1. InGaZnO4 (amorphous, quench rate = 3 K/ps), O atom (bonded to 1 Ga and 2 Zn; 2.43 Å from the defect) at interstitial H (charge +1; as a hydroxyl; nearest metals Zn at 2.4 Å, In at 2.7 Å, Zn at 2.9 Å, Ga at 3.0 Å and Zn at 3.0 Å): LAK on r2SCAN geometries (remark: such values missed their lab check; a learned potential made the glass; includes a lasting rearrangement of the glass) quadrupole coupling C_Q of ¹⁷O -4.71 MHz
2. α-cristobalite SiO2(101) with 4.9 single silanols per nm², Hf atom (in Cl3H2HfO3Si; bonded to O and 3 Cl, and to O of the surface) of the adsorbed product of the step Si-O-H* + HfCl4 → Si-O-HfCl3* + HCl (earlier: SiCl4 binds at O-H and loses Cl as HCl, then H2O replaces the grafted group's Cl with OH, releasing HCl (three times)), coverage 0.61 per nm²: PBEsol ΔSCF on r2SCAN+rVV10 geometries (remark: not checked against measurements; the product may have lower forms; less sure for a transition metal in a compound) core-level Hf 4f7/2 binding-energy shift (relative to Hf bonded to 4 Cl in gaseous HfCl4) -1.26 eV
3. Ru(0001)-(2×2) with 0.25 ML of O in hcp sites, Si atom (in C3H9Si; bonded to 3 C, and to O of the surface) of the adsorbed product of the step SiMe3(NMe2) → SiMe3* + NMe2*, surface concentration Γ = 0.99 nm⁻²: r2SCAN+rVV10 (remark: the product may have lower forms) shortest bond length Si-C 1.86 Å, longest bond length Si-C 1.87 Å, bond length Si-O (to the surface) 1.68 Å, height above the adsorbate-free surface's top heavy atom 2.0 Å
4. Si, B(Si)–v(Si) pair, charge -1, spin 1, about C3v symmetry, nucleus: Si with 4 Si at 2.36 to 2.37 Å, 3.97 Å from the atom with the most spin, mean of 3 alike: hybrid DFT (HSE06) (remark: the isotropic part lacks core polarization) isotropic ²⁹Si hyperfine coupling a -10.6 MHz, axial ²⁹Si hyperfine coupling b (A∥ = a + 2b) -1.63 MHz
5. polar o-HfO2 (010) (bulk Pmn2_1, free-standing slab, 5 cation layers), hkl relative to a 3.4 Å × 5.1 Å × 3.8 Å cell, unpassivated: HSE06 on r2SCAN+rVV10 geometries (remark: this method missed its lab check; the k-mesh can miss a band edge) ionisation energy (from the bulk band edge, face with the higher vacuum level) 9.21 eV, ionisation energy (from the bulk band edge, face with the lower vacuum level) 8.50 eV